Simulation summary

cubic InPt4La [F-43m, cubic] (r2SCAN structure) was studied in PBEsol + Boltzmann transport with a constant mean free path (remark: not checked against measurements), where its three-axis average of the transverse orbital MR at a field-mean free path product of 100 T nm equals 0.89 %, its three-axis average of the transverse orbital MR at a field-mean free path product of 1000 T nm equals 40 %, its orbital LMR at B × MFP = 100 T nm (mean of three axes) equals 0.62 % and its orbital LMR at B × MFP = 1000 T nm (mean of three axes) equals 32 %.
trigonal In3Ni2 [P-3m1, trigonal] (r2SCAN structure) was studied in PBEsol + Boltzmann transport with a constant mean free path (remark: not checked against measurements), where its three-axis average of the transverse orbital MR at a field-mean free path product of 100 T nm equals 0.96 %, its three-axis average of the transverse orbital MR at a field-mean free path product of 1000 T nm equals 30 %, its orbital LMR at B × MFP = 100 T nm (mean of three axes) equals 0.45 % and its orbital LMR at B × MFP = 1000 T nm (mean of three axes) equals 9.1 %.
Within HSE06 + Boltzmann transport with a constant mean free path, RbIn4 [I4/mmm] (r2SCAN structure) (remark: not checked against measurements) is found to have a three-axis average of the transverse orbital MR at a field-mean free path product of 100 T nm of 3.4 %, a three-axis average of the transverse orbital MR at a field-mean free path product of 1000 T nm of 87 %, an orbital LMR at B × MFP = 100 T nm (mean of three axes) of 1.3 % and an orbital LMR at B × MFP = 1000 T nm (mean of three axes) of 19 %.
Within PBEsol + Boltzmann transport with a constant mean free path, orthorhombic Zn3La2Ge6 [Cmcm, orthorhombic] (r2SCAN structure, axes c < a < b) (remark: not checked against measurements) is found to have a three-axis average of the transverse orbital MR at a field-mean free path product of 100 T nm of 6.7 %, a three-axis average of the transverse orbital MR at a field-mean free path product of 1000 T nm of 130 %, an orbital LMR at B × MFP = 100 T nm (mean of three axes) of 2.9 % and an orbital LMR at B × MFP = 1000 T nm (mean of three axes) of 30 %.
Within PBEsol + Boltzmann transport with a constant mean free path, A15 IrNb3 (r2SCAN structure) (remark: not checked against measurements) is found to have a three-axis average of the transverse orbital MR at a field-mean free path product of 100 T nm of 2.2 %, a three-axis average of the transverse orbital MR at a field-mean free path product of 1000 T nm of 40 %, an orbital LMR at B × MFP = 100 T nm (mean of three axes) of 1.2 % and an orbital LMR at B × MFP = 1000 T nm (mean of three axes) of 11 %.
Within HSE06 + Boltzmann transport with a constant mean free path, rhombohedral tin triphosphide (SnP3) [R-3m, rhombohedral] (r2SCAN structure) (remark: not checked against measurements) is found to have a three-axis average of the transverse orbital MR at a field-mean free path product of 100 T nm of 0.46 %, a three-axis average of the transverse orbital MR at a field-mean free path product of 1000 T nm of 20 %, an orbital LMR at B × MFP = 100 T nm (mean of three axes) of 0.28 % and an orbital LMR at B × MFP = 1000 T nm (mean of three axes) of 14 %.
Within LAK + Boltzmann transport with a constant mean free path, tetragonal Cu2YSi2 [I4/mmm, tetragonal] (r2SCAN structure) (remark: not checked against measurements) is found to have a three-axis average of the transverse orbital MR at a field-mean free path product of 100 T nm of 0.78 %, a three-axis average of the transverse orbital MR at a field-mean free path product of 1000 T nm of 23 %, an orbital LMR at B × MFP = 100 T nm (mean of three axes) of 0.64 % and an orbital LMR at B × MFP = 1000 T nm (mean of three axes) of 19 %.
tetragonal V3B2 [P4/mbm, tetragonal] (r2SCAN structure) was studied in PBEsol + Boltzmann transport with a constant mean free path (remark: not checked against measurements), where its three-axis average of the transverse orbital MR at a field-mean free path product of 100 T nm equals 1.5 %, its three-axis average of the transverse orbital MR at a field-mean free path product of 1000 T nm equals 31 %, its orbital LMR at B × MFP = 100 T nm (mean of three axes) equals 0.43 % and its orbital LMR at B × MFP = 1000 T nm (mean of three axes) equals 6.7 %.
tetragonal Cu2MgLa2 [P4/mbm, tetragonal] (r2SCAN structure) was studied in LAK + Boltzmann transport with a constant mean free path (remark: not checked against measurements), where its three-axis average of the transverse orbital MR at a field-mean free path product of 100 T nm equals 2.9 %, its three-axis average of the transverse orbital MR at a field-mean free path product of 1000 T nm equals 69 %, its orbital LMR at B × MFP = 100 T nm (mean of three axes) equals 1.4 % and its orbital LMR at B × MFP = 1000 T nm (mean of three axes) equals 26 %.
α-diplatinum silicide (r2SCAN structure) was studied in r2SCAN + Boltzmann transport with a constant mean free path (remark: not checked against measurements), where its three-axis average of the transverse orbital MR at a field-mean free path product of 100 T nm equals 0.81 %, its three-axis average of the transverse orbital MR at a field-mean free path product of 1000 T nm equals 22 %, its orbital LMR at B × MFP = 100 T nm (mean of three axes) equals 0.28 % and its orbital LMR at B × MFP = 1000 T nm (mean of three axes) equals 10 %.
hexagonal Nb3AsTe3 [P6_3/m, hexagonal] (r2SCAN structure) was studied in PBEsol + Boltzmann transport with a constant mean free path (remark: not checked against measurements), where its three-axis average of the transverse orbital MR at a field-mean free path product of 100 T nm equals 3.7 %, its three-axis average of the transverse orbital MR at a field-mean free path product of 1000 T nm equals 97 %, its orbital LMR at B × MFP = 100 T nm (mean of three axes) equals 1.7 % and its orbital LMR at B × MFP = 1000 T nm (mean of three axes) equals 34 %.
hexagonal Ta3SnS6 [P6_3/mcm, hexagonal] (r2SCAN structure) was studied in r2SCAN + Boltzmann transport with a constant mean free path (remark: not checked against measurements), where its three-axis average of the transverse orbital MR at a field-mean free path product of 100 T nm equals 2.4 %, its three-axis average of the transverse orbital MR at a field-mean free path product of 1000 T nm equals 53 %, its orbital LMR at B × MFP = 100 T nm (mean of three axes) equals 0.093 % and its orbital LMR at B × MFP = 1000 T nm (mean of three axes) equals 0.56 %.
hexagonal Al3NiY3Ge2 [P-62m, hexagonal] (r2SCAN structure) was studied in HSE06 + Boltzmann transport with a constant mean free path (remark: not checked against measurements), where its three-axis average of the transverse orbital MR at a field-mean free path product of 100 T nm equals 2.2 %, its three-axis average of the transverse orbital MR at a field-mean free path product of 1000 T nm equals 51 %, its orbital LMR at B × MFP = 100 T nm (mean of three axes) equals 1.0 % and its orbital LMR at B × MFP = 1000 T nm (mean of three axes) equals 15 %.
tetragonal Sn4IrLi [I4/mcm, tetragonal] (r2SCAN structure) was studied in r2SCAN + Boltzmann transport with a constant mean free path (remark: not checked against measurements), where its three-axis average of the transverse orbital MR at a field-mean free path product of 100 T nm equals 6.1 %, its three-axis average of the transverse orbital MR at a field-mean free path product of 1000 T nm equals 180 %, its orbital LMR at B × MFP = 100 T nm (mean of three axes) equals 3.0 % and its orbital LMR at B × MFP = 1000 T nm (mean of three axes) equals 35 %.
Within r2SCAN+SOC + Boltzmann transport with a constant mean free path, CsCl-type Mg0.5Hg0.5 (r2SCAN structure) (remark: not checked against measurements) is found to have a three-axis average of the transverse orbital MR at a field-mean free path product of 100 T nm of 1.3 %, a three-axis average of the transverse orbital MR at a field-mean free path product of 1000 T nm of 37 %, an orbital LMR at B × MFP = 100 T nm (mean of three axes) of 0.56 % and an orbital LMR at B × MFP = 1000 T nm (mean of three axes) of 18 %.
hexagonal SnPdLu [P-62m, hexagonal] (r2SCAN structure) was studied in r2SCAN+SOC + Boltzmann transport with a constant mean free path (remark: not checked against measurements), where its three-axis average of the transverse orbital MR at a field-mean free path product of 100 T nm equals 0.95 %, its three-axis average of the transverse orbital MR at a field-mean free path product of 1000 T nm equals 32 %, its orbital LMR at B × MFP = 100 T nm (mean of three axes) equals 0.41 % and its orbital LMR at B × MFP = 1000 T nm (mean of three axes) equals 13 %.
orthorhombic Rh5Sr2B4 [Fmmm, orthorhombic] (r2SCAN structure, axes a < b < c) was studied in PBEsol + Boltzmann transport with a constant mean free path (remark: not checked against measurements), where its three-axis average of the transverse orbital MR at a field-mean free path product of 100 T nm equals 1.6 %, its three-axis average of the transverse orbital MR at a field-mean free path product of 1000 T nm equals 42 %, its orbital LMR at B × MFP = 100 T nm (mean of three axes) equals 0.69 % and its orbital LMR at B × MFP = 1000 T nm (mean of three axes) equals 17 %.
Within LAK + Boltzmann transport with a constant mean free path, LuTl3 [Pm-3m] (r2SCAN structure) (remark: not checked against measurements) is found to have a three-axis average of the transverse orbital MR at a field-mean free path product of 100 T nm of 3.2 %, a three-axis average of the transverse orbital MR at a field-mean free path product of 1000 T nm of 59 %, an orbital LMR at B × MFP = 100 T nm (mean of three axes) of 1.8 % and an orbital LMR at B × MFP = 1000 T nm (mean of three axes) of 31 %.
Within r2SCAN+SOC + Boltzmann transport with a constant mean free path, orthorhombic Al2Au3Sr [Pnma, orthorhombic] (r2SCAN structure, axes b < c < a) (remark: not checked against measurements) is found to have a three-axis average of the transverse orbital MR at a field-mean free path product of 100 T nm of 5.5 %, a three-axis average of the transverse orbital MR at a field-mean free path product of 1000 T nm of 120 %, an orbital LMR at B × MFP = 100 T nm (mean of three axes) of 2.0 % and an orbital LMR at B × MFP = 1000 T nm (mean of three axes) of 31 %.
Within r2SCAN + Boltzmann transport with a constant mean free path, hexagonal AlPtZr [P-62m, hexagonal] (r2SCAN structure) (remark: not checked against measurements) is found to have a three-axis average of the transverse orbital MR at a field-mean free path product of 100 T nm of 1.1 %, a three-axis average of the transverse orbital MR at a field-mean free path product of 1000 T nm of 31 %, an orbital LMR at B × MFP = 100 T nm (mean of three axes) of 0.40 % and an orbital LMR at B × MFP = 1000 T nm (mean of three axes) of 11 %.
orthorhombic Pt2Ta [Cmcm, orthorhombic] (r2SCAN structure, axes c < b < a) was studied in HSE06 + Boltzmann transport with a constant mean free path (remark: not checked against measurements), where its three-axis average of the transverse orbital MR at a field-mean free path product of 100 T nm equals 0.57 %, its three-axis average of the transverse orbital MR at a field-mean free path product of 1000 T nm equals 25 %, its orbital LMR at B × MFP = 100 T nm (mean of three axes) equals 0.32 % and its orbital LMR at B × MFP = 1000 T nm (mean of three axes) equals 9.7 %.
Within HSE06 + Boltzmann transport with a constant mean free path, CaAuIn2 [Cmcm] (r2SCAN structure, axes a < c < b) (remark: not checked against measurements) is found to have a three-axis average of the transverse orbital MR at a field-mean free path product of 100 T nm of 1.8 %, a three-axis average of the transverse orbital MR at a field-mean free path product of 1000 T nm of 36 %, an orbital LMR at B × MFP = 100 T nm (mean of three axes) of 0.69 % and an orbital LMR at B × MFP = 1000 T nm (mean of three axes) of 14 %.
Within LAK + Boltzmann transport with a constant mean free path, hexagonal Al3Ni2Y [P6/mmm, hexagonal] (r2SCAN structure) (remark: not checked against measurements) is found to have a three-axis average of the transverse orbital MR at a field-mean free path product of 100 T nm of 5.9 %, a three-axis average of the transverse orbital MR at a field-mean free path product of 1000 T nm of 100 %, an orbital LMR at B × MFP = 100 T nm (mean of three axes) of 2.6 % and an orbital LMR at B × MFP = 1000 T nm (mean of three axes) of 30 %.
CaPdCd [Pnma] (r2SCAN structure, axes b < a < c) was studied in r2SCAN+SOC + Boltzmann transport with a constant mean free path (remark: not checked against measurements), where its three-axis average of the transverse orbital MR at a field-mean free path product of 100 T nm equals 4.5 %, its three-axis average of the transverse orbital MR at a field-mean free path product of 1000 T nm equals 82 %, its orbital LMR at B × MFP = 100 T nm (mean of three axes) equals 1.6 % and its orbital LMR at B × MFP = 1000 T nm (mean of three axes) equals 20 %.